We ran r²SCAN on LiZnSO4F [C2/c] and found that its E_f is -1.96 eV/atom.
We ran LDA on C1 Ir1 Pd1 Y2 [No. 123] and found that its E_f is -0.66 eV/atom.
When Ge1 Li2 Se4 Zn1 [No. 121] is calculated with LDA (remark: doubtful: it includes the strain energy of another functional's geometry), the E_f is -0.73 eV/atom.
We ran r2SCAN+D4+SOC on ordered In0.75Al0.25As [No. 115] and found that its E_f is -0.42 eV/atom.
We ran SevenNet-l3i5 (machine-learned potential) on Mo3 Nb3 Pt2 [No. 155] and found that its E_f is -0.39 eV/atom.
We ran GGA-PBEsol on Cd1 Li2 Se4 Sn1 [No. 121] and found that its E_f is -0.76 eV/atom.
When Ag3 La1 Pd2 [No. 191] is calculated with OFR2, the E_f is -0.41 eV/atom.
When Ba1 Cd1 Pt4 [No. 216] is calculated with r²SCAN, the E_f is -0.55 eV/atom.
When In2Al3AsBi4 [R3m] is calculated with PET-OMAD-S (machine-learned potential), the E_f is 0.06 eV/atom.
When In4NP3 [R3m] is calculated with rev-vdW-DF2 (remark: doubtful: it includes the strain energy of another functional's geometry), the E_f is -0.03 eV/atom.
We ran GGA-PBEsol on N1 Sc1 Sn1 Zr1 [No. 186] and found that its E_f is -1.37 eV/atom.
When Al2 Ga1 N1 P2 [No. 44] is calculated with LDA (remark: doubtful: it includes the strain energy of another functional's geometry), the E_f is -0.67 eV/atom.